Calculated properties

According to RPBE//r2SCAN+rVV10, the reaction SiH4(g) → SiH3* + H* (dissociative adsorption) at the two atoms of one dimer (bare Ge and bare Ge) on clean Ge(001)-2x1 (cell cross-section 2.56 nm² parallel to the surface) (remark: not checked against measurements) has an E_ads of the unreacted molecule (negative = bound) of 0.21 eV and an energy change on going from the separated reactants to the product of -0.83 eV. At the HSE06-D3(BJ)//r2SCAN+rVV10 level, the reaction Si3H8(g) → SiH(SiH3)2* + H* (dissociative adsorption) at neighbouring atoms of two dimers in one row (bare Si and bare Si) on clean Si(001)-2x1 (cell cross-section 2.36 nm² parallel to the surface) (remark: not checked against measurements) shows an E_ads of the unreacted molecule (negative = bound) of -1.01 eV.